crystal & system & method & remark & Hf 4f7/2 relative binding energy (substrate line set to zero) [eV] & ΔBE_initial(Hf 4f7/2) vs. substrate peak [eV] & Hf 4f7/2 final-state shift vs. the substrate line [eV] \\
\hline
clean monoclinic HfO₂(001) surface & surface Hf atom (bonded to 4 O, and to C of the adsorbate; 0.9 Å below the adsorbate-free surface's top heavy atom) beside intact adsorbed SiMe3(NHSiMe3), coverage 0.95 per nm² & r²SCAN ΔSCF on r²SCAN+rVV10 geometries & its lab check passed, but had no case like this; the surface is metastable, as it has a lower form; at best metastable, as a reacted form is lower; a bond of the surface opens; less sure for a transition metal in a compound & 0.24 & 0.09 & 0.15 \\